DFT results

Calculations on Pb2Si2CGe3 (Cm, No. 8) with DFT-PBEsol yield an average volume per atom of 22.7 Å3/atom.
With r2SCAN+D3(BJ), we obtain for Sc2S (P4/nmm) (-0.75% biaxial strain in the (100) plane) an average volume per atom of 19.9 Å3/atom.
With DFT-HSE06, we obtain for HfZrMoZn (P4mm, No. 99) an average volume per atom of 18.6 Å3/atom.
With DFT-r2SCAN, we obtain for Pt3Al (Pm-3m) (-0.75% uniaxial strain along [111]) an average volume per atom of 14.7 Å3/atom.